First-principles data

WC gives delafossite AgAlO2 (R-3m) (+1.5% uniaxial strain along [11-20]) (remark: doubtful) a directionally averaged hole effective mass (harmonic mean) of 1.208 mₑ.
DFT (r2SCAN) gives LN-type zinc metastannate (+1.2% uniaxial strain along [1-100]) a directionally averaged hole effective mass (harmonic mean) of 2.478 mₑ, an E_strain of 1.132 meV per atom and a uniaxial stress (tension positive) of 2.794 GPa.
DFT (PBEsol) predicts that NiAs-type magnesium telluride (P63/mmc) (+3% biaxial strain in the (0001) plane) has a directionally averaged hole effective mass (harmonic mean) of 0.248 mₑ, an E_strain of 13.89 meV per atom and a mean in-plane stress σ_∥ (positive = tensile) of 2.773 GPa.
DFT (PBEsol) predicts that InSn2TaO6 (Fm-3m) has a directionally averaged hole effective mass (harmonic mean) of 0.430 mₑ and a median energy of optical excitations of 5.011 eV.